First-principles data

[DFT-r2SCAN] Sr₃Rh₇Ga₂ (space group #166): Rh 4d orbital occupancy per atom = 8.5, rhodium 4d band centre (filled states only, Fermi level at zero) = -2.06 eV, Ga 4s orbital occupancy per atom = 1.2, gallium 4s band centre (filled states only, Fermi level at zero) = -6.78 eV, Ga 4p orbital occupancy per atom = 2.1, gallium 4p band centre (filled states only, Fermi level at zero) = -3.21 eV
[DFT-r2SCAN] La₃Cu₂Ga₄ (space group #12): Ga 4s orbital occupancy per atom = 1.2, gallium 4s band centre (filled states only, Fermi level at zero) = -6.05 eV, Ga 4p orbital occupancy per atom = 2.3, gallium 4p band centre (filled states only, Fermi level at zero) = -1.79 eV